Computed values

Compound; Symmetry; Case; Method; Remark; Result
tetragonal Mn2PtNi5; P4/mmm, no. 123; -; r2SCAN; -; magnetic moment 1.4 μB/atom
orthorhombic Mg6SeSTe4; C222, no. 21; -; r2SCAN; -; formation energy -1.2 eV/atom
hexagonal YLaCl6; P-6, no. 174; +1% biaxial strain parallel to (0001); r2SCAN; -; volume 26 Å³/atom
LaTiRu2O6; R3; -; MACE-MPA-0 (machine-learned potential); -; formation energy -2.1 eV/atom
orthorhombic InAgO; Cmme, no. 67; under an applied pressure of 15 GPa; PBEsol; -; volume 15 Å³/atom
tetragonal Sr2TiBiO6; P4/mmm, no. 123; -; r2SCAN; -; formation energy -2.6 eV/atom
trigonal Cu2InGaO4; P-3m1, no. 164; [1-100], [0001] shear strain component = +3.38%; PBEsol; -; "mean distance to the nearest neighbour 1.899 Å; shortest distance from Ga to its first shell of neighbours 2.045 Å; longest distance from Ga to its first shell of neighbours 2.051 Å"
orthorhombic KLaSn2O6; Cmmm, no. 65; lattice parameters set to KLaTi2O6 values; PBEsol; -; "mean distance to the nearest neighbour 2.090 Å; mean distance from the Sn site to its 6 nearest neighbours 1.958 Å"
monoclinic CoNi3SiGe3; Pm, no. 6; -; PBEsol; -; "lattice constant a 5.283 Å; lattice constant b 3.323 Å; lattice constant c 5.779 Å; density 7.872 g/cm³; mean distance to the nearest neighbour 2.301 Å; β of the conventional cell 90.13 °"
tetragonal PbZnSTe; P4/mmm, no. 123; -; r2SCAN; -; volume 26 Å³/atom
tetragonal Mn3Pt3Ni2; P4mm, no. 99; -; rSCAN; not the ground state; calculated band gap 0.0 eV
orthorhombic NaIO2F2; Cmcm, no. 63; -; PBEsol; -; static dielectric constant 9